First-principles data

formula & space group & case & functional & result \\
\hline
TlCu4Mg8Al3Se16 & P-4m2 & - & r2SCANh & cell volume per atom 24.4 Å^3/atom \\
KSc12Hf6C8N7Cl6 & P31m & - & r2SCAN meta-GGA & total magnetic moment per atom 0.00 μ_B/atom \\
tricopper antimonide (Cu$_{3}$Sb) & I-43d & - & r2SCAN meta-GGA & total magnetic moment per atom 0.00 μ_B/atom \\
PdAgO$_{2}$ & I4$_{1}$/amd & (1 0 1) surface, slab: large & r2SCAN meta-GGA & r2SCAN-calculated adsorption energy E$_{ads}$ for H$_{2}$O -1.02 eV \\